{"formula": "Ba₂AgO₃", "sg": "Immm, orthorhombic", "case": "Cl at the O position (next to 2 Ag), 1-in-15 replacement", "xc": "MACE-MPA-0 (machine-learned potential)", "substitution energy [eV]": 0.73}
{"formula": "Ti₄InGeN₂", "sg": "P-6m2, hexagonal", "case": "S at the N position, 1-in-8 replacement", "xc": "DFT (LDA)", "remark": "doubtful: it includes the strain energy of another functional's geometry", "substitution energy [eV]": 2.61}
{"formula": "AgCuAl3", "sg": "P-3m1", "case": "In substituting for Ag, 1 in 8", "xc": "r²SCAN+SOC", "remark": "doubtful: it includes the strain energy of another functional's geometry", "substitution energy [eV]": 1.68}
{"formula": "ZrWMo2S8", "sg": "P3m1", "case": "Bi substituting for Mo (site 2 of 2), 1 in 8", "xc": "PET-OMat-S (machine-learned potential)", "remark": "doubtful: it includes the strain energy of another functional's geometry", "substitution energy [eV]": 5.52}
{"formula": "Zr₄InN₃", "sg": "P6₃/mmc, hexagonal", "case": "O at the N position (site 2 of 2), 1-in-18 replacement", "xc": "DFT-PBEsol", "substitution energy [eV]": -1.02}
{"formula": "Ge₆C", "sg": "C2/m, monoclinic", "case": "P at the Ge position (site 5 of 6), 1-in-24 replacement", "xc": "PET-OMAD-S (machine-learned potential)", "substitution energy [eV]": 0.01}
{"formula": "HfPtSi", "sg": "Pnma, orthorhombic", "case": "Fe at the Si position, 1-in-8 replacement", "xc": "r²SCAN+rVV10", "substitution energy [eV]": 2.49}
{"formula": "Pt₃Si", "sg": "C2/m, monoclinic", "case": "Ir at the Pt position (site 2 of 3), 1-in-24 replacement", "xc": "r²SCAN+SOC", "remark": "doubtful: it includes the strain energy of another functional's geometry", "substitution energy [eV]": 0.47}
{"formula": "4Hc-TaSe₂", "sg": "P6₃mc, hexagonal", "case": "Cd at the Ta position (site 1 of 2), 1-in-12 replacement", "xc": "rVV10", "substitution energy [eV]": 2.70}
{"formula": "In₃Ga₂AlAs₆", "sg": "Pmm2, orthorhombic", "case": "Zn at the Ga position, 1-in-4 replacement", "xc": "r²SCAN+SOC", "remark": "doubtful", "substitution energy [eV]": 0.71}
{"formula": "Ti₄SnC₂P", "sg": "P-6m2, hexagonal", "case": "Ta at the Ti position (site 2 of 2), 1-in-16 replacement", "xc": "hybrid DFT (HSE06)", "substitution energy [eV]": 0.41}
{"formula": "TaNbN", "sg": "P-3m1, trigonal", "case": "Zr at the Nb position, 1-in-8 replacement", "xc": "DFT-PBEsol", "substitution energy [eV]": -0.56}